hexagonal tantalum disilicide (P6222, No. 180), Rh dissolved, chemical potentials bounded by the elemental phases or spontaneous vacancy formation, competing compounds not considered
functional: optB86b-vdW on r2SCAN geometries
remark: the same calculation in r2SCAN missed its lab check; this route is in doubt
equilibrium activation energy for diffusion by the Ta vacancy mechanism, relative to its most stable site (Ta-rich limit): 9.14 eV
activation energy for Ta-vacancy-mediated diffusion at equilibrium under Si-rich conditions, referenced to the most stable site: 6.77 eV

trigonal ditantalum nitride (P-31m, No. 162), Sb dissolved, chemical potentials bounded by the elemental phases or spontaneous vacancy formation, competing compounds not considered
functional: r²SCAN
remark: this method missed its lab check; this route is in doubt
equilibrium activation energy for diffusion by the Ta vacancy mechanism, relative to its most stable site (Ta-rich limit): 5.41 eV
activation energy for Ta-vacancy-mediated diffusion at equilibrium under N-rich conditions, referenced to the most stable site: 3.86 eV

trigonal tantalum hemicarbide (P-3m1, No. 164), Cr dissolved, chemical potentials bounded by the elemental phases or spontaneous vacancy formation, competing compounds not considered
functional: r²SCAN
remark: this method missed its lab check
equilibrium activation energy for diffusion by the Ta vacancy mechanism, relative to its most stable site (Ta-rich limit): 8.42 eV
activation energy for Ta-vacancy-mediated diffusion at equilibrium under C-rich conditions, referenced to the most stable site: 7.32 eV